DFT results

- ZrNb₄ in #12: hybrid DFT (HSE06) volume 18.8 A^3/atom